Computed values

- the gas-phase ligand exchange TaF5 + SiH(CH3)3 → TaHF4 + SiF(CH3)3: ωB97M-V//ωB97X-D3(BJ) κ_Eck at 100 °C for the highest-lying TS 1, κ_Eck at 200 °C for the highest-lying TS 1, κ_Eck at 300 °C for the highest-lying TS 1, κ_Eck at 400 °C for the highest-lying TS 1
- N on O's site in amorphous In-Ga oxide (In:Ga = 1:2), at an O site originally bonded to Ga at 1.85 Å, In at 2.12 Å, In at 2.19 Å, Ga at 2.21 Å: DD-PBE0 (remark: a learned potential made the glass; not checked against measurements, and a related check on crystals missed; a single hole may be bound too weakly; one site in one model; a lower form of another sort isn't counted) (+/0) charge transition level below the CBM 0.45 eV, (0/-) charge transition level below the CBM 3.34 eV, (+/0) charge transition level above the VBM 3.47 eV, (0/-) charge transition level above the VBM 0.58 eV